DFT results

BiCaO2Br [C2/m, No. 12] by r2SCAN → mean radius of the first coordination shell around the oxygen site 2.478 angstrom
Sb2AsO2 [C2/m] by r²SCAN+D3(BJ) → mean radius of the first coordination shell around the oxygen site 2.138 angstrom
SnGe2O3 [P21/m, No. 11] by r²SCAN+rVV10 → mean radius of the first coordination shell around the oxygen site 2.083 angstrom